Simulation summary

Q: What does DFT (r2SCAN) give for the fluorine-fluorine pair (F_C–Fᵢ) in 4H-silicon carbide (4H phase, q = +2, C lattice site with 4 C–Si distances of 1.89 Å) (remark: such values missed their lab check)?
A: The C 1s binding-energy shift from the defect-free crystal in the initial-state approximation (average of 4 atoms 3.0 Å from the defect center) is 1.22 eV, the C 1s XPS binding energy shift from the pristine host (initial-state approximation, one atom 3.1 Å away from the defect center) is 0.72 eV, the C 1s BE(defective) − BE(pristine), initial state only, 6-atom mean for the lower-valued of 2 kinds of site at 3.2 Å from the defect centre is 0.72 eV and the initial-state ΔE_B(C 1s) w.r.t. perfect crystal (one atom at r = 3.2 Å from defect center, higher-valued of 2 site types at this r) is 0.76 eV.

Q: What does DFT (r2SCAN) give for the boron-boron pair (B_C–B_C) in diamond (carbon) (in the q = 0 charge state) (remark: such values missed their lab check)?
A: The C 1s binding-energy shift from the defect-free crystal in the initial-state approximation (average of 6 atoms 2.0 Å from the defect center) is -0.89 eV, the C 1s binding-energy shift from the defect-free crystal in the initial-state approximation (average of 2 atoms 2.7 Å from the defect center) is -0.16 eV and the C 1s binding-energy shift from the defect-free crystal in the initial-state approximation (average of 6 atoms 3.2 Å from the defect center) is 0.22 eV.